Within HSE06 hybrid DFT, the (101) surface of La2NiAl4Ge2 [I4/mmm] (12.4 Å film) is found to have a work function of 3.41 eV.
Within TASK, a (100)-oriented surface of AgAuBaGe₂ [I4̄m2] (4.6 Å thin film) is found to have a work function of 2.62 eV.
A (110)-oriented surface of NiHf₄Ge₄ [C2/m] (10.4 Å thin film) was studied in DFT (PBEsol), where its work function equals 4.54 eV.
Within DFT-LDA, the (10-10) surface of Mg3CuAl3Ge2 [P-62m] (17.4 Å film) is found to have a work function of 4.09 eV.
The (001) surface of Sc5Co2 [C2/c] (12.6 Å film) was studied in r2SCAN meta-GGA, where its work function equals 3.36 eV.
Within HSE06 hybrid DFT, a film, in (001) orientation, of Cu₄Au₅ (t ≈ 7 Å, outermost Au atoms replaced with Li) (remark: doubtful) is found to have a work function of 3.31 eV.
An atomically thin sheet of NbTe₅ [Cmcm] (1 layer thick) was studied in r2SCAN+SOC, where its work function equals 4.17 eV.
A (110)-oriented surface of IrFe₂Zr₃ [P4/mmm] (9.0 Å thin film) was studied in HSE06 hybrid DFT (remark: doubtful), where its work function equals 4.02 eV.
Within r2SCAN meta-GGA, the (11-20) surface of RuCo2Ni2Al5 [Cm] (6.1 Å film) is found to have a work function of 4.85 eV.
Within optB88-vdW, a (010)-oriented surface of Rh₃V₂ [Immm] (7.1 Å thin film) is found to have a work function of 4.92 eV.
A (101̄1)-oriented surface of Sn₄CuCo₂ [R3̄m] (3.5 Å thin film) was studied in vdW-DF-C09, where its work function equals 4.21 eV.
A (100)-oriented surface of Ir₄In₂EuGe₄ [I4̄2m] (10.4 Å thin film) was studied in DFT (PBEsol), where its work function equals 4.64 eV.
The (11-20) surface of BaSrPdAl [R3m] (8.8 Å film) was studied in r2SCAN+D3(BJ), where its work function equals 2.75 eV.
Within HSE06+D3(BJ), a sheet of LaTe2S [Cmcm] (2 layers) (remark: doubtful) is found to have a work function of 4.89 eV.
A (110)-oriented surface of Al₅NiCo₄ [P4/mmm] (4.0 Å thin film) was studied in DFT (PBEsol), where its work function equals 4.83 eV.
Within DFT-LDA, a neutral Ti-on-Zr antisite (Ti_Zr) in a sheet of TiZr₂Se₆ (supercell of 36 atoms) (remark: doubtful) is found to have a work function of 5.61 eV.
Within r2SCAN meta-GGA, a (100)-oriented surface of InCu₃Au [Imma] (8.2 Å thin film) is found to have a work function of 4.54 eV.
Within r2SCAN meta-GGA, a film, in (100) orientation, of InPt₂Mg (film thickness ca. 8 Å, Miller indices {110} in the underlying tetragonal lattice, Sn substitution at the outermost In positions) is found to have a work function of 4.24 eV.
A film, in (001) orientation, of AlPd₂ (t ≈ 15 Å, outermost Pd atoms replaced with Ag) was studied in vdW-DF3-opt1, where its work function equals 4.61 eV.
The (110) surface of RuPt5Pd4 [P4/mmm] (7.7 Å film) was studied in r2SCAN meta-GGA, where its work function equals 5.32 eV.
Within BLYP, a (112̄0)-oriented surface of BiSnAuPd [P3m1] (8.6 Å thin film) is found to have a work function of 3.91 eV.
A (010)-oriented surface of ScYSb₂ [Pmmn] (12.0 Å thin film) was studied in MGGAC, where its work function equals 4.18 eV.
Within HSE06 hybrid DFT, the (101) surface of KRh2P2 [I4/mmm] (7.4 Å film) is found to have a work function of 4.50 eV.
Within HSE06 hybrid DFT, a film, in (0001) orientation, of Ga₂Mn₂Si (~10 Å thick, indexed on the ordered crystal's axes) (remark: doubtful) is found to have a work function of 4.60 eV.